Computed values

| Compound | Space group | System | Method | Remark | CBM energy above the H⁺/H₂ level at pH 7 (HSE06) [eV] |
|---|---|---|---|---|---|
| Li2SrGeTe4 | I-42m | (100) surface | band alignment (HSE06, as a correction to r2SCAN+rVV10) | about 1.1 eV more on a face of like energy | -1.12 |